DFT results

An ordered monolayer of the thiol C4H10S (R-SH → RS* + H*, R = butyl, H* on a surface anion) on bare (10-10) surface of GaN was studied in rev-vdW-DF2 (remark: not checked against measurements; a small difference, which magnifies errors), where its reaction energy per added molecule (on going from 2.43 to 3.04 per nm², negative if favourable) equals -3.0 eV and its reaction energy per added molecule (on going from 3.04 to 4.06 per nm², negative if favourable) equals -2.8 eV.
Within rev-vdW-DF2, an ordered monolayer of the phosphonic acid C10H6F17O3P (R-PO(OH)2 → RPO3H* + H*, R = 1H,1H,2H,2H-perfluorodecyl, H* on a surface anion) on bare rutile TiO2(110) (remark: not checked against measurements; sensitive to the slab's thickness; a small difference, which magnifies errors) is found to have a reaction energy per added molecule (on going from 2.09 to 2.61 per nm², negative if favourable) of -2.9 eV and a reaction energy per added molecule (on going from 2.61 to 3.49 per nm², negative if favourable) of -1.5 eV.